Calculated properties

At the r2SCAN level, RhAsTe (Pmn21) shows a cell volume per atom of 21 A^3/atom.